Calculated properties

| Formula | Symmetry | Functional | Result |
|---|---|---|---|
| tetragonal GaBe₂CuTe₄ | I4̄2m, No. 121 | DFT-r2SCAN | rms displacement of Be along one axis at 0 K 7.1 pm; rms displacement of Be along one axis at room temperature 10.6 pm; rms displacement of Cu along one axis at 0 K 4.9 pm; rms displacement of Cu along one axis at room temperature 11.0 pm; rms displacement of Ga along one axis at 0 K 4.3 pm; rms displacement of Ga along one axis at room temperature 9.5 pm |
| wurtz-stannite GaCd₂AgS₄ | - | DFT-r2SCAN | rms displacement of Cd along one axis at 0 K 4.7 pm; rms displacement of Cd along one axis at room temperature 13.2 pm |
| wurtzite-kesterite ZnAg₂SiS₄ | - | DFT-r2SCAN | rms displacement of Ag along one axis at 0 K 5.5 pm; rms displacement of Ag along one axis at room temperature 16.7 pm |
| tetragonal PdK₂Br₄ | P4/mmm, No. 123 | DFT-r2SCAN | rms displacement of K along one axis at 0 K 6.8 pm; rms displacement of K along one axis at room temperature 16.6 pm; rms displacement of Br along one axis at 0 K 5.4 pm; rms displacement of Br along one axis at room temperature 15.8 pm; rms displacement of Pd along one axis at 0 K 4.4 pm; rms displacement of Pd along one axis at room temperature 13.9 pm |
| triclinic ordered Hf₀.₈₇₅Ti₀.₁₂₅O₂ | P1, No. 1 | DFT-r2SCAN | rms displacement of O along one axis at 0 K 5.2 pm; rms displacement of O along one axis at room temperature 7.0 pm; rms displacement of Ti along one axis at 0 K 4.0 pm; rms displacement of Ti along one axis at room temperature 6.7 pm; rms displacement of Hf along one axis at 0 K 2.7 pm; rms displacement of Hf along one axis at room temperature 5.4 pm |
| cristobalite-like BPO₄ | - | DFT-r2SCAN | rms displacement of B along one axis at 0 K 5.0 pm; rms displacement of B along one axis at room temperature 6.9 pm; rms displacement of O along one axis at 0 K 5.3 pm; rms displacement of O along one axis at room temperature 7.9 pm; rms displacement of P along one axis at 0 K 3.8 pm; rms displacement of P along one axis at room temperature 6.0 pm |
| cubic ordered In₀.₈₇₅Al₀.₁₂₅As | F4̄3m, No. 216 | DFT-r2SCAN | rms displacement of Al along one axis at 0 K 5.4 pm; rms displacement of Al along one axis at room temperature 10.0 pm; rms displacement of As along one axis at 0 K 4.2 pm; rms displacement of As along one axis at room temperature 9.9 pm; rms displacement of In along one axis at 0 K 4.2 pm; rms displacement of In along one axis at room temperature 10.9 pm |
| 2H-ScCuO₂ | P6₃/mmc, No. 194 | DFT-r2SCAN | rms displacement of O along one axis at 0 K 5.2 pm; rms displacement of O along one axis at room temperature 7.7 pm; rms displacement of Sc along one axis at 0 K 4.2 pm; rms displacement of Sc along one axis at room temperature 7.6 pm; rms displacement of Cu along one axis at 0 K 5.2 pm; rms displacement of Cu along one axis at room temperature 12.2 pm |
| wurtzite-stannite HgCu₂GeS₄ | Pmn2₁, No. 31 | DFT-r2SCAN | rms displacement of Hg along one axis at 0 K 4.3 pm; rms displacement of Hg along one axis at room temperature 14.1 pm |
| 1T-HfSe₂ | - | DFT-r2SCAN | rms displacement of Se along one axis at 0 K 4.1 pm; rms displacement of Se along one axis at room temperature 9.4 pm; rms displacement of Hf along one axis at 0 K 3.5 pm; rms displacement of Hf along one axis at room temperature 10.0 pm |
| orthorhombic CdCu₂SiTe₂Se₂ | Fmm2, No. 42 | DFT-r2SCAN | rms displacement of Si along one axis at 0 K 4.9 pm; rms displacement of Si along one axis at room temperature 9.7 pm; rms displacement of Cu along one axis at 0 K 5.4 pm; rms displacement of Cu along one axis at room temperature 13.6 pm; rms displacement of Se along one axis at 0 K 4.3 pm; rms displacement of Se along one axis at room temperature 10.6 pm |
| CaIn2P2 | P63/mmc | DFT-r2SCAN | rms displacement of P along one axis at 0 K 5.0 pm; rms displacement of P along one axis at room temperature 9.0 pm; rms displacement of Ca along one axis at 0 K 5.3 pm; rms displacement of Ca along one axis at room temperature 10.0 pm; rms displacement of In along one axis at 0 K 4.0 pm; rms displacement of In along one axis at room temperature 9.7 pm |
| cubic ordered InAs₀.₇₅P₀.₂₅ | P4̄3m, No. 215 | DFT-r2SCAN | rms displacement of P along one axis at 0 K 5.0 pm; rms displacement of P along one axis at room temperature 9.8 pm; rms displacement of As along one axis at 0 K 4.2 pm; rms displacement of As along one axis at room temperature 10.0 pm; rms displacement of In along one axis at 0 K 4.1 pm; rms displacement of In along one axis at room temperature 10.8 pm |
| rock-salt ScN | - | DFT-r2SCAN | rms displacement of N along one axis at 0 K 5.1 pm; rms displacement of N along one axis at room temperature 6.1 pm; rms displacement of Sc along one axis at 0 K 3.8 pm; rms displacement of Sc along one axis at room temperature 5.5 pm |
| BaGeO3 | P212121 | DFT-r2SCAN | rms displacement of O along one axis at 0 K 6.5 pm; rms displacement of O along one axis at room temperature 12.1 pm; rms displacement of Ge along one axis at 0 K 3.9 pm; rms displacement of Ge along one axis at room temperature 8.9 pm; rms displacement of Ba along one axis at 0 K 4.0 pm; rms displacement of Ba along one axis at room temperature 10.5 pm |
| tetragonal ordered Mg₀.₅Cd₀.₅Se | P4̄m2, No. 115 | DFT-r2SCAN | rms displacement of Mg along one axis at 0 K 6.1 pm; rms displacement of Mg along one axis at room temperature 12.6 pm; rms displacement of Se along one axis at 0 K 4.6 pm; rms displacement of Se along one axis at room temperature 11.7 pm; rms displacement of Cd along one axis at 0 K 4.7 pm; rms displacement of Cd along one axis at room temperature 13.5 pm |
| cubic SnBaO₃ | - | DFT-r2SCAN | rms displacement of O along one axis at 0 K 6.1 pm; rms displacement of O along one axis at room temperature 9.2 pm; rms displacement of Sn along one axis at 0 K 2.8 pm; rms displacement of Sn along one axis at room temperature 5.0 pm; rms displacement of Ba along one axis at 0 K 3.5 pm; rms displacement of Ba along one axis at room temperature 7.3 pm |
| tetragonal BeAg₂GeS₄ | I4̄, No. 82 | DFT-r2SCAN | rms displacement of Ag along one axis at 0 K 5.4 pm; rms displacement of Ag along one axis at room temperature 16.0 pm |
| rhombohedral ordered LiTa₀.₇₅Nb₀.₂₅O₃ | R3, No. 146 | DFT-r2SCAN | rms displacement of Ta along one axis at 0 K 2.7 pm; rms displacement of Ta along one axis at room temperature 5.6 pm |
| monoclinic InMgF₅ | C2/c, No. 15 | DFT-r2SCAN | rms displacement of F along one axis at 0 K 6.6 pm; rms displacement of F along one axis at room temperature 11.9 pm; rms displacement of Mg along one axis at 0 K 4.9 pm; rms displacement of Mg along one axis at room temperature 7.8 pm; rms displacement of In along one axis at 0 K 3.4 pm; rms displacement of In along one axis at room temperature 7.4 pm |
| monoclinic Ti₂PbO₆ | C2/m, No. 12 | DFT-r2SCAN | rms displacement of O along one axis at 0 K 5.7 pm; rms displacement of O along one axis at room temperature 8.4 pm; rms displacement of Ti along one axis at 0 K 3.8 pm; rms displacement of Ti along one axis at room temperature 6.6 pm; rms displacement of Pb along one axis at 0 K 3.1 pm; rms displacement of Pb along one axis at room temperature 7.5 pm |
| rhombohedral ordered Sn₀.₇₅Ge₀.₂₅Te | R3m, No. 160 | DFT-r2SCAN | rms displacement of Ge along one axis at 0 K 5.2 pm; rms displacement of Ge along one axis at room temperature 14.0 pm; rms displacement of Sn along one axis at 0 K 4.6 pm; rms displacement of Sn along one axis at room temperature 12.7 pm; rms displacement of Te along one axis at 0 K 4.2 pm; rms displacement of Te along one axis at room temperature 11.6 pm |
| Sr2MgGe2O7 | P-421m | DFT-r2SCAN | rms displacement of O along one axis at 0 K 6.3 pm; rms displacement of O along one axis at room temperature 12.0 pm; rms displacement of Mg along one axis at 0 K 5.1 pm; rms displacement of Mg along one axis at room temperature 9.1 pm; rms displacement of Ge along one axis at 0 K 3.8 pm; rms displacement of Ge along one axis at room temperature 8.2 pm |
| monoclinic CdCu₂GeTeS₃ | Cm, No. 8 | DFT-r2SCAN | rms displacement of S along one axis at 0 K 5.1 pm; rms displacement of S along one axis at room temperature 10.2 pm; rms displacement of Cu along one axis at 0 K 5.5 pm; rms displacement of Cu along one axis at room temperature 13.6 pm; rms displacement of Ge along one axis at 0 K 4.1 pm; rms displacement of Ge along one axis at room temperature 9.2 pm |